[DFT (r2SCAN)] Ge(TeO₃)₂ (space group P2₁/c): m_h* (10° from c*) = 2.1 mₑ, b-axis hole mass m_h,b = 2.8 mₑ, valence-band hole effective mass at an angle of 10° to a = 5.7 mₑ